compound & symmetry & case & theory & remark & substitution energy [eV] \\
\hline
SiS2 & P21/c & Cr substituting for Si, 1 in 12 & r²SCAN+D3(BJ) & - & 0.94 \\
S$_{2}$V & P6$_{3}$mc & Bi$_{\mathrm{V}}$, site fraction 1/8 & rev-vdW-DF2 & - & 4.80 \\
YZnNiGe2 & I-4m2 & La substituting for Y, 1 in 5 & MACE-MPA-0 (machine-learned potential) & - & -0.18 \\
Al$_{3}$As$_{4}$In$_{3}$Sb$_{2}$ & P2 & Cd$_{\mathrm{In}}$ (next to 2 As and 2 Sb), site fraction 1/6 & HSE06 & doubtful & 0.83 \\
BaCa$_{2}$Mg$_{9}$ & C2/m & Cd$_{\mathrm{Mg}}$ (site 2 of 3), site fraction 1/27 & PET-OMat-S (machine-learned potential) & - & -0.36 \\
As$_{4}$Ga$_{5}$InSb$_{2}$ & Pmm2 & Ge$_{\mathrm{Ga}}$ (site 3 of 5), site fraction 1/10 & PBEsol & - & 1.04 \\
B2 PdCu & Pm-3m & Re substituting for Pd, 1 in 16 & r2SCAN & - & 2.22 \\
full-Heusler Co$_{2}$GaMn & - & Ti$_{\mathrm{Ga}}$, site fraction 1/8 & rVV10 & - & -0.43 \\